Crystal; Case; Theory; Equilibrium length of the product's new Si-Br bond [Å]
Si(110) surface with each topmost Si atom bonded to one H atom; etch step (*Si)(*SiH)2SiH + HBr(g) → (*Si)(*SiH)2SiBr + H2(g) (HBr replacing H), 1.25 nm² cell; r2SCAN+rVV10; 2.26